Simulation summary

compound; symmetry; case; theory; theoretical band gap [eV]
Y2NBr3; Ibam; at p = 3 GPa; HSE06@PBE; 4.2
post-perovskite NaNiF3; -; -; HSE; 6.1